Simulation summary

| formula | space group | case | functional | remark | result |
|---|---|---|---|---|---|
| ligand substitution [Fe(C2H3O2)(H2O)5]²⁺ + C2H3O2⁻ ⇄ [Fe(C2H3O2)2(H2O)4]⁺ + H2O in aqueous medium | - | ligand, in any protonation state: acetate | r2SCAN-D4/SMD//B3LYP-D4 with 12 explicit outer waters | the same calculation in ωB97M-V/SMD missed its lab check; the method's mean absolute error on like measurements is 1.9 log units | log K for binding at 25 °C 4.2 |
| bare W(110) | - | reaction MoCl5 → MoCl4* + Cl* at a full inhibitor layer of 1,3-dimethylimidazol-2-ylidene (bound by IMe → C5H7N2* + ½ H2; 3.4 per nm²), less one molecule per cell,, 1.48 nm² cell | r2SCAN+rVV10 | an unconfirmed saddle | r‡(Mo–Cl) for the reacting atoms 2.89 angstrom; r‡(Mo–W) for the reacting atoms 2.91 angstrom; r‡(Cl–W) for the reacting atoms 2.75 angstrom |
| interstitial O near the Si(110)/SiO2 interface | - | 0.7 Å into the Si from interface 1, bonded to 2 Si at charge 0, Fermi level at the VBM of Si, against O2 molecules | HSE | one site in one model; not checked against measurements | formation energy for a defect charge of 0 -2.92 eV |
| B2 nickel monoaluminide | - | Ag atom occupying a Ni lattice site | r²SCAN | not checked against measurements | principal value of the isotropic elastic dipole tensor, P (positive = expansive) 9.1 eV |
| 4H-SiC | P63mc | Ni on Si's site, 4H polytype, charge -2, spin 1, on the hexagonal site of Si, about C3v symmetry, nucleus: Ni with 4 C at 2.01 to 2.03 Å, part of the defect and with the most spin | r2SCAN on HSE06 geometries | transition-metal guests' couplings missed their lab check; the orbital term is left out, and may be large | ⁶¹Ni anisotropic hyperfine coupling (A_∥ − A_iso)/2 16.0 MHz |
| Si(100)-p(2×2) (clean, buckled dimers) | - | surface Si atom (bonded to 3 Si, and to O of the adsorbate; 0.4 Å below the adsorbate-free surface's top heavy atom) beside reacted Mo(CO)6 (split into C5MoO5 (on Si) and CO (on Si)), coverage 0.85 × 10¹⁴ cm⁻² | r2SCAN on r2SCAN+rVV10 geometries | other products may be lower | ground-state Bader charge of Si 0.20 e; Bader charge on Si in the core-hole state, including the charge of the hole -0.54 e |
| gaseous Hf(GeH3)Cl3 | - | name: trichloro(germyl)hafnium | ωB97M-V//ωB97X-D3(BJ) | not checked against measurements | ionisation energy (vertical) 9.72 eV; adiabatic ionization energy 8.98 eV; E(neutral) − E(anion) with both at the neutral equilibrium geometry 1.05 eV; adiabatic electron affinity (AEA) 1.42 eV; E(neutral) − E(anion) at the anion's equilibrium geometry 2.15 eV |
| α-cristobalite SiO2(101) with 4.9 OCH3 per nm² | - | recoil ejection of CH3 from the surface, center-of-mass impulse on CH3 along the outward normal, with its C atom 1.02 Å below the highest atom and 1 C-O bond to the substrate, cell area 1.63 nm², T = 0 K | r²SCAN | not checked against measurements | E_removal (neutral CH3 to infinite separation, unrelaxed) 4.51 eV |